Simulation summary

## PdTi (space group P4/mmm, tetragonal), Co substituting for Pd (Co_Pd), 1 out of 16
r2SCAN+rVV10 results
substitution energy E_sub: 0.92 eV

## PtMo (space group P4/mmm, tetragonal)
r2SCAN results
V/N: 15.1 Å³/atom

## scheelite-type WBaO4 (space group I41/a, tetragonal), Re substituting for W (Re_W), 1 out of 4
r2SCAN results
cell length a: 5.659 Å
c: 12.66 Å
average nearest-neighbor distance at the 4-coordinate dopant site: 1.795 Å
change in cell volume per atom: 0.222 %

## CoSc2SiGe (space group C2/m, monoclinic)
PET-OMat-S (machine-learned potential) results
remark: without LO-TO splitting
ω_max(Γ): 401 1/cm

## Hf2MgC (space group R3m, rhombohedral)
r2SCAN+SOC results
remark: doubtful: it includes the strain energy of another functional's geometry
formation energy per atom: -0.56 eV/atom

## gamma-AlTi, Cu substituting for Ti (Cu_Ti), 1 out of 16
r2SCAN results
density of electronic states g(E) within roughly 0.4 eV on either side of the Fermi level: 0.771 states/eV per atom

## Hg2ZnSTe2 (space group Cm), Sb substituting for Te (site 2 of 4), 1 in 12
PBEsol results
remark: doubtful
M_tot per cell: 0.136 Bohr magnetons
maximum site-projected spin moment: 0.020 Bohr magnetons

## CdAg2SiSSe3 (space group Cm, monoclinic)
PET-OMat-S (machine-learned potential) results
remark: without LO-TO splitting
ω_max(Γ): 447 1/cm

## CdAl4P4Se (space group R3m), S substituting for Se, 1 in 4
B3LYP results
calculated largest eigenvalue gap in the neighborhood of the Fermi level: 3.030 eV
calculated energy gap between occupied and unoccupied states: 3.030 eV

## In2CaGe2(11-20) slab (space group P-3m1, trigonal), 6.6-Å-thick slab
PET-OMat-S (machine-learned potential) results
surface energy σ: 0.56 J/m^2

## stannite ZnCu2GeSe4 (space group I-42m, tetragonal), Mn substituting for Ge (Mn_Ge), 1 out of 4
HSE06 results
M_tot per cell: 3.002 Bohr magnetons
maximum site-projected spin moment: 4.307 Bohr magnetons

## Zr4S5SeTe2 (space group Pm, monoclinic), As substituting for S (As_S) (site 5 of 5), 1 out of 15
HSE06+D3(BJ) results
remark: doubtful
substitution energy E_sub: 2.41 eV

## SnHf2(001) slab (space group I4/mmm, tetragonal), 9.6-Å-thick slab
PBEsol results
density of electronic states g(E) within roughly 0.2 eV on either side of the Fermi level: 1.498 states/eV per atom

## AlGa3TeSe3 (space group P3m1, trigonal)
HISS results
calculated largest eigenvalue gap in the neighborhood of the Fermi level: 1.730 eV
calculated energy gap between occupied and unoccupied states: 1.730 eV

## Au5ScY4(110) slab (space group P4/mmm, tetragonal), 9.9-Å-thick slab
PBEsol results
surface energy σ: 1.12 J/m^2

## AlCuMg2 (space group P4mm, tetragonal), Ca substituting for Mg (Ca_Mg) (next to 1 Al, 4 Cu and 8 Mg), 1 out of 16
PET-MAD-S 1.6 (machine-learned potential) results
substitution energy E_sub: 0.24 eV

## K2Sb2STe2Se (space group P1, triclinic)
LDA results
remark: doubtful: it includes the strain energy of another functional's geometry
energy relative to the composition-weighted average of K2Sb2SSe3 and K2Sb2STe3 in their P1 forms: 14.48 meV per atom

## AlMn3Sc2 (space group R-3m, rhombohedral)
HSEsol results
density of electronic states g(E) within roughly 0.4 eV on either side of the Fermi level: 0.539 states/eV per atom

## In5Ir2 (space group C2/c, monoclinic)
HSE06 results
density of electronic states g(E) within roughly 0.4 eV on either side of the Fermi level: 0.217 states/eV per atom

## GeSe2 (space group I-42d), neutral Ge vacancy, 30-atom cell, Ge-rich
SCAN results
remark: doubtful: it includes the strain energy of another functional's geometry
defect formation enthalpy ΔHf: 2.25 eV

## NbNi2Sn, (110) film, about 11 Å thick
r2SCAN results
density of electronic states g(E) within roughly 0.2 eV on either side of the Fermi level: 0.522 states/eV per atom

## CrBaS2 (space group P4/nmm, tetragonal), Y substituting for Ba (Y_Ba), 1 out of 8
r2SCAN+rVV10 results
remark: doubtful: it includes the strain energy of another functional's geometry
substitution energy E_sub: 1.03 eV

## Ga2Rh2Sr (space group I4/mmm, tetragonal)
PET-OMat-S (machine-learned potential) results
V/N: 19.8 Å³/atom

## Pd2RbF5 (space group Imma, orthorhombic), neutral Rb vacancy (V_Rb), 32-atom host supercell, chemical potentials taken from the elemental phases
r2SCAN+SOC results
remark: doubtful: it includes the strain energy of another functional's geometry
defect formation enthalpy ΔHf: 4.33 eV